First-principles data

We ran HSE on N on Si's site near the interface of SiO2 on Si0.75Ge0.25(001) strained to Si (3.8 Å into the Si0.75Ge0.25 from interface 1) (remark: one site in one model; this method missed its lab check) and found that its 0/-1 CTL relative to the Si₀.₇₅Ge₀.₂₅ VBM is 0.43 eV.